Computed values

With GGA-PBEsol, we obtain for the Zr_Al defect in GaAlO3 (R32, no. 155) (site fraction 1/8) a ΔE_sub of 2.01 eV.